With rev-vdW-DF2, we obtain for the band of the Hf-N stretch of N bonded to two C and Hf (mixed with the rock of CH3 bonded to N; symmetric N-C stretch of CH3 bonded to N; one mode per cell) at the reacting site before the step O-H* + (O)2Hf(C5H5)(NMe2)* → (O)3Hf(C5H5)* + HNMe2 (earlier: HfCp(NMe2)3 binds at O-H and loses NMe2 as HNMe2, then the grafted group loses NMe2 as HNMe2 to another O-H) on amorphous SiO2 with 4.1 OH per nm² (1.5 nm² cell) (remark: such values missed their lab check in r2SCAN+rVV10; one small patch, and a learned potential made the glass) a harmonic wavenumber of 535 cm-1.